Computed values

gas-phase reaction GeF4(NH2Me) → GeF4 + MeNH2 by a collision-limit estimate on ωB97M(2)//PBE0-D3(BJ) (remark: not checked against measurements) → upper limit of log10 k∞ (k∞ in s⁻¹) at 200 °C 8.4, upper limit of log10 k∞ (k∞ in s⁻¹) at 300 °C 10.0, upper limit of log10 k∞ (k∞ in s⁻¹) at 400 °C 11.1
the gas-phase reaction Ge(NMe2)(OH)3 → Ge(NMe2)(OH)2 + OH by a collision-limit estimate on CCSD(T)//PBE0-D3(BJ) (remark: not checked against measurements) → upper limit of log10 k∞ (k∞ in s⁻¹) at 200 °C -30.3, upper limit of log10 k∞ (k∞ in s⁻¹) at 300 °C -21.9, upper limit of log10 k∞ (k∞ in s⁻¹) at 400 °C -16.0